Calculated properties

| Formula | Space group | Case | Functional | Remark | Result |
|---|---|---|---|---|---|
| orthorhombic magnesium germanium nitride(100) surface | - | 10.9 Å thick film | LDA | - | average distance from each atom to its closest neighbor 1.853 Å; film thickness (nucleus to nucleus) 9.277 Å; minimum nearest-neighbour distance 1.745 Å |
| NaAuPb(110) surface | Fmmm, #69 | 7.3 Å thick film | PBEsol | - | average distance from each atom to its closest neighbor 2.944 Å; film thickness (nucleus to nucleus) 7.286 Å; minimum nearest-neighbour distance 2.860 Å |
| ordered In0.5Al1.5O3 | R3, #146 | - | PBE0@PBE | - | calculated widest band gap in the vicinity of the Fermi level 5.926 eV; calculated electronic gap between occupied and empty levels 5.926 eV |
| tolbachite (cupric chloride) | - | nanosheet, thickness 1 layer | PBE+D4 | - | CBM depth below vacuum 6.0 eV |
| Zr4S6TeSe | - | nanosheet | PET-OMAD-S (machine-learned potential) | - | mixing energy relative to isostructural Zr2S3Se and Zr2S3Te sheets 0.994 meV per atom |
| ordered AlP0.5As0.5(100) surface | P-4m2, #115 | 13.9 Å thick film | LDA | - | valence band maximum below the vacuum level 5.5 eV |
| PtHgPb4 | I422 | (100) surface, 7.6 Å film | r2SCAN | doubtful: it includes the strain energy of another functional's geometry | surface formation energy 0.4 J/m^2 |
| ordered MoS0.25Se1.75 | Cm, #8 | neutral vacant molybdenum site (site 3 of 4), supercell size: 24 atoms | PBE+D3(BJ) | - | calculated electronic gap between occupied and empty levels 0.000 eV |
| LGSe(11-20) surface | R3m, #160 | 8.1 Å thick film | PBE | - | surface formation energy 0.2 J/m^2 |
| BiSbSeTe2 | Cm, #8 | - | LDA | doubtful: it includes the strain energy of another functional's geometry | formation energy -0.2 eV per atom |
| Mg2Pt3O8 | R-3m, #166 | - | PBE | - | CBM effective mass 0.87 mₑ |
| Hf2TiCN2 | P3m1, #156 | zirconium substitutional on hafnium (site 3 of 4), 25% Zr-doped | r2SCAN | - | N(E) within ~0.4 eV of EF 0.292 states/eV per atom |